DFT results

Q: What does r2SCAN molecular dynamics give for the recoil ejection of Al from the surface of initially bare Al(110), then modified (added Cl: 4.4 per nm²) (kick along the outward normal to the Al atom, which has 7 Al-Al and 2 Al-Cl bonds to the surface and lies 2.12 Å below the highest atom, 0.90 nm² cell at 0 K, one trajectory after a recoil of 10.26 eV)?
A: The rise of the Al (at 86.51 fs) is 3.53 Å, the rise of the Al (at 106.32 fs) is 4.07 Å, the rise of the Al (at 123.97 fs) is 4.52 Å and the rise of the Al (at 147.08 fs) is 5.04 Å.